First-principles data

Task: estimate the r2SCAN+U result for CaCrP2O7 (P-1) (at 600 K).
Answer: cubic-to-harmonic force ratio in percent at classical thermal displacements 18, four-phonon percentage of the total scattering rate of heat-carrying phonons 22 and percentage contribution of tunneling to thermal conductivity 34

Q: What does DFT (r2SCAN) give for rock-salt LaS?
A: The phonon energy at 50% accumulation of the 77 K electrical resistivity is 12 meV.

Q: What does DFT (r2SCAN) give for Nb2BN (Cmcm)?
A: The dω/dP of the highest-frequency phonon is 3.4 cm-1/GPa, the γi of the highest-frequency mode is 1.41, the lowest mode Grüneisen constant from 50 cm-1 upwards is 1.0 and the volumetric elastic modulus is 298 GPa.

Task: estimate the DFT (r2SCAN) result for Ba3Ge2B6O16 (P-1, no. 2).
Answer: mean on-site interatomic force constant (IFC) for Ba 99 N/m, mean on-site interatomic force constant (IFC) for Ge 623 N/m, mean on-site interatomic force constant (IFC) for B 524 N/m and mean on-site interatomic force constant (IFC) for O 350 N/m

Task: estimate the DFT (r2SCAN) result for ScZn12 (I4/mmm, no. 139).
Answer: ρ (I ∥ a) at room temperature 13 μΩ cm and ρc(300 K) 7.5 μΩ cm

Task: estimate the HSE06 + SOC result for SrPt4As6 (C2/c, no. 15).
Answer: 300 K intrinsic carrier concentration 9.4e+14 cm⁻³, 600 K intrinsic carrier concentration 3.8e+17 cm⁻³ and 900 K intrinsic carrier concentration 4e+18 cm⁻³

Task: estimate the HSE06 + SOC result for electrons in the conduction band of Ag3VS4 (Pmn21, no. 31).
Answer: Seebeck coefficient at 900 K and a carrier concentration of 1e+18 cm⁻³ -760 uV/K, Seebeck coefficient at 900 K and a carrier concentration of 1e+19 cm⁻³ -590 uV/K, Seebeck coefficient at 900 K and a carrier concentration of 1e+20 cm⁻³ -392 uV/K and Seebeck coefficient at 900 K and a carrier concentration of 1e+21 cm⁻³ -192 uV/K

Task: estimate the DFT (r2SCAN) result for Ge5Se4S (C2/m, no. 12).
Answer: E_form -0.13 eV/atom

Q: What does r2SCAN+U give for α-Mn2GeO4 (at 600 K)?
A: The lattice heat conductivity is 2.1 W m⁻¹ K⁻¹, the lattice contribution to thermal conductivity in the isotopically pure limit is 2.1 W m⁻¹ K⁻¹, the lattice contribution to the thermal conductivity with 100 nm grains is 1.8 W m⁻¹ K⁻¹, the phonon thermal diffusivity Dph is 0.66 mm²/s, the isochoric volumetric heat capacity is 3.15 MJ/(m³ K) and the heat-capacity-weighted phonon–phonon linewidth in per cent of frequency is 7.3.

Q: What does r2SCAN+U give for Sr4Fe4O11 (Cmmm, no. 65)?
A: The u_rms(O) along a at 298 K is 0.093 Å, the rms displacement of O along the b axis at 298 K is 0.081 Å and the O c-axis RMS displacement at 298 K is 0.085 Å.

Task: estimate the DFT (r2SCAN) result for Ho3GaO6 (Cmc21, no. 36).
Answer: average vibrational frequency of the holmium atoms 144 cm^-1, average vibrational frequency of the gallium atoms 254 cm^-1 and average vibrational frequency of the oxygen atoms 436 cm^-1

Task: estimate the DFT (r2SCAN) result for type-I clathrate Si (Pm-3n, no. 223).
Answer: frequency of the highest polar LO mode 469 cm^-1
In experiments on Si (Fd-3m), the zone-centre LO phonon is 520 cm⁻¹ (single crystal, wafer substrate, Raman).

Task: estimate the r2SCAN+U result for ZnSnVF6 (P-31c, no. 163) (remark: has imaginary modes).
Answer: largest imaginary phonon frequency -41 cm^-1 and ω_max 469 cm^-1

Q: What does DFT (r2SCAN) give for Li3NbO4 (I-43m, no. 217)?
A: The phonon contribution to the Helmholtz free energy (T = 50 K) is 71 meV per atom, the phonon contribution to the Helmholtz free energy (T = 100 K) is 70 meV per atom, the phonon contribution to the Helmholtz free energy (T = 200 K) is 64 meV per atom, the phonon contribution to the Helmholtz free energy (T = 298 K) is 51 meV per atom, the phonon contribution to the Helmholtz free energy (T = 600 K) is -25 meV per atom and the phonon contribution to the Helmholtz free energy (T = 1000 K) is -181 meV per atom.

Task: estimate the DFT (r2SCAN) result for cuspidine-type La4Ga2O9.
Answer: average vibrational frequency of the lanthanum atoms 135 cm^-1, average vibrational frequency of the gallium atoms 256 cm^-1 and average vibrational frequency of the oxygen atoms 382 cm^-1

Q: What does DFT (r2SCAN) give for PbAl2S4 (Cccm, no. 66)?
A: The static k value is 35.6.

Q: What does HSE06 + SOC give for MoTe2 (P-6m2)?
A: The σaa/τ at zero doping and T = 600 K is 7.7e-05 ×10¹⁸ per Ω m s, the σaa/τ at zero doping and T = 900 K is 0.0077 ×10¹⁸ per Ω m s, the undoped conductivity σ along lattice vector c divided by scattering time τ at 600 K is 2.3e-05 ×10¹⁸ per Ω m s and the undoped conductivity σ along lattice vector c divided by scattering time τ at 900 K is 0.0027 ×10¹⁸ per Ω m s.

Q: What does r2SCAN+U give for ScGa2MoO6 (C2/c, no. 15) (at 300 K)?
A: The phononic part of the thermal conductivity for heat flow along the crystallographic a axis is 16 W m⁻¹ K⁻¹, the lattice thermal conductivity along the b axis is 19 W m⁻¹ K⁻¹ and the lattice thermal conductivity along the c axis is 26 W m⁻¹ K⁻¹.

Task: estimate the DFT (r2SCAN) result for Gd3InO6 (Cmc21).
Answer: average vibrational frequency of the gadolinium atoms 139 cm^-1, average vibrational frequency of the indium atoms 166 cm^-1 and average vibrational frequency of the oxygen atoms 393 cm^-1

Task: estimate the r2SCAN+U result for MgTi2O4 (Imma).
Answer: average vibrational frequency of the magnesium atoms 332 cm^-1, average vibrational frequency of the titanium atoms 277 cm^-1 and average vibrational frequency of the oxygen atoms 430 cm^-1

Q: What does HSE06 + SOC give for hole carriers in SrRh2(SeO3)4 (P2/m, no. 10)?
A: The maximum power factor per unit relaxation time (PF/τ) at room temperature is 9.7 ×10¹⁰ W/(m K² s), the maximum power factor per unit relaxation time (PF/τ) at 600 K is 14 ×10¹⁰ W/(m K² s) and the maximum power factor per unit relaxation time (PF/τ) at 900 K is 17 ×10¹⁰ W/(m K² s).

Task: estimate the r2SCAN and HSE06 result for Gd11Y5O24 (C2, no. 5).
Answer: single-crystal elastic constant C44 69.1 GPa, single-crystal elastic constant C55 50.7 GPa, single-crystal elastic constant C66 67.7 GPa, single-crystal elastic constant C15 0.0 GPa, single-crystal elastic constant C25 0.0 GPa and single-crystal elastic constant C35 0.0 GPa

Q: What does DFT (r2SCAN) give for Ni3PdSi4 (P21/m, no. 11)?
A: The αV/3 at room temperature is 9.8 ppm/K, the coefficient of thermal expansion at room temperature in the full quasiharmonic approximation is 10.3 ppm/K, the electronic contribution to the CTE is 0.1 ppm/K, the mode-averaged Grüneisen parameter ⟨γ⟩ at room temperature is 1.73, the rate of pressure rise with temperature at constant volume at room temperature is 5.0 MPa/K and the zero-point volume expansion is 0.59 % of volume.

Q: What does HSE06 + SOC give for electrons in the conduction band of K2Sn2S5 (C2/c, no. 15)?
A: The Seebeck coefficient at room temperature and a carrier concentration of 1e+18 cm⁻³ is -411 uV/K, the Seebeck coefficient at room temperature and a carrier concentration of 1e+19 cm⁻³ is -248 uV/K, the Seebeck coefficient at room temperature and a carrier concentration of 1e+20 cm⁻³ is -142 uV/K and the Seebeck coefficient at room temperature and a carrier concentration of 1e+21 cm⁻³ is -37 uV/K.

Q: What does DFT (r2SCAN) give for KPtIO6 (P312, no. 149) (at 600 K)?
A: The Λ_median of heat-carrying phonons is 14 nm, the κ-weighted median phonon speed is 2.8 km s⁻¹ and the median heat-carrier lifetime is 5.7 ps.

Q: What does DFT (r2SCAN) give for L12 NiPt3?
A: The αV/3 at room temperature is 11.5 ppm/K, the mean coefficient of linear thermal expansion from 300 to 1000 K is 12.0 ppm/K, the coefficient of thermal expansion at room temperature in the full quasiharmonic approximation is 13.0 ppm/K, the electronic contribution to the CTE is 0.2 ppm/K, the mode-averaged Grüneisen parameter ⟨γ⟩ at room temperature is 2.97 and the rate of pressure rise with temperature at constant volume at room temperature is 8.6 MPa/K.

Q: What does r2SCAN+rVV10 give for PtP2S6 (C2, no. 5) (at 300 K)?
A: The frequency below which phonons contribute 50% of κL is 45 cm^-1 and the frequency below which phonons contribute 90% of κL is 83 cm^-1.

Q: What does DFT (r2SCAN) give for SrAl2Si2O8 (P-3c1, no. 165) (at 300 K)?
A: The frequency below which phonons contribute 50% of κL is 81 cm^-1 and the frequency below which phonons contribute 90% of κL is 305 cm^-1.

Q: What does HSE06 + SOC give for CaYCuTe3 (P21/m, no. 11)?
A: The intrinsic thermopower at 600 K is -185 uV/K and the intrinsic thermopower at 900 K is -148 uV/K.

Q: What does DFT (r2SCAN) give for Lu2MgS4 thiospinel (at 600 K)?
A: The frequency below which phonons contribute 50% of κL is 36 cm^-1 and the frequency below which phonons contribute 90% of κL is 84 cm^-1.

Task: estimate the DFT (r2SCAN) result for Zn2Sn3O8 (C2/m).
Answer: electron Fröhlich coupling constant 1.11, stabilisation energy of the electron polaron 73 meV, polaron effective mass m*p (electron) 0.30 m0, Fröhlich coupling constant α for holes 4.01, hole polaron stabilization energy 280 meV and mean longitudinal optical phonon energy 65 meV

Q: What does r2SCAN + SOC give for holes in SrWON2 (P1) (remark: The undoped crystal's own electrons and holes change the coefficient by 10 μV/K or more up to 10¹⁹ per cm³ at 900 K, and the second set's often at heavier doping and lower temperature too. Those values hang on the gap, and on giving electrons and holes the same relaxation time. r2SCAN usually makes a gap too narrow. HSE06 gives these bands a gap of 1.41 eV)?
A: The Seebeck coefficient at room temperature and a carrier concentration of 1e+18 cm⁻³ is 611 uV/K, the Seebeck coefficient at room temperature and a carrier concentration of 1e+19 cm⁻³ is 413 uV/K, the Seebeck coefficient at room temperature and a carrier concentration of 1e+20 cm⁻³ is 220 uV/K and the Seebeck coefficient at room temperature and a carrier concentration of 1e+21 cm⁻³ is 52 uV/K.